Simulation summary

dissociation of adsorbed Si$_{2}$Cl$_{6}$ into SiCl$_{2}$SiCl$_{3}$* and Cl* on Si-terminated NbSi$_{2}$(10-12) bearing 3.3 N(CH$_{3}$)$_{2}$ per nm² (simulation cell of 1.53 nm² in the surface plane) was studied in rev-vdW-DF2 (remark: the layer rearranges into a higher form than its reference, and a lower one may exist; the search may have missed a lower arrangement of the layer; getting through the layer probably has a higher barrier), where its d(Si–Cl) at the transition state for the bond being cleaved equals 2.86 Å, its magnitude of the imaginary frequency at the transition state in the rigid-slab approximation equals 40 cm⁻¹, its net Bader charge of the adsorbate at the transition state equals -1.14 e and its change in forward activation energy on including zero-point energy equals -0.04 eV.

the formation of SiH$_{2}$Cl* and Cl* from SiH$_{2}$Cl$_{2}$* on the Ni/Si-terminated NiSi(111) slab with CH$_{2}$CHCH$_{2}$ preadsorbed at a surface density of 1.7 nm⁻² (simulation cell of 1.16 nm² in the surface plane) was studied in rev-vdW-DF2 (remark: the saddle is mainly another motion than the bond's breaking), where its d(Si–Cl) at the transition state for the bond being cleaved equals 2.08 Å, its magnitude of the imaginary frequency at the transition state in the rigid-slab approximation equals 33 cm⁻¹, its net Bader charge of the adsorbate at the transition state equals -0.10 e and its change in forward activation energy on including zero-point energy equals -0.01 eV.

Within rev-vdW-DF2, the reaction SiCl4* → SiCl3* + Cl* on Si-terminated PtSi(011) (axes b < a < c) precovered with 5.7 Cl per nm² (1.58 nm² cell) (remark: the barrier may be too high, as the path starts above the reactants' lowest state; the saddle has no imaginary mode on a rigid slab; the layer rearranges into a higher form than its reference, and a lower one may exist) is found to have a d(Si–Cl) at the transition state for the bond being cleaved of 2.21 Å, a net Bader charge of the adsorbate at the transition state of -0.27 e and a change in forward activation energy on including zero-point energy of -0.02 eV.

the elementary step SiClCH3* → SiCH3* + Cl* on the Si-terminated (210) surface of HfSi (cell with b < c < a) was studied in rev-vdW-DF2 (remark: the saddle has no imaginary mode on a rigid slab), where its d(Si–Cl) at the transition state for the bond being cleaved equals 2.80 Å, its net Bader charge of the adsorbate at the transition state equals -0.66 e and its change in forward activation energy on including zero-point energy equals -0.01 eV.